DFT results

* a-Si19.3B10.2Ca8.3O62.2: r2SCAN+rVV10 (remark: a learned potential made the glass) mean bond distance 1.818 Å, E_form -2.94 eV/atom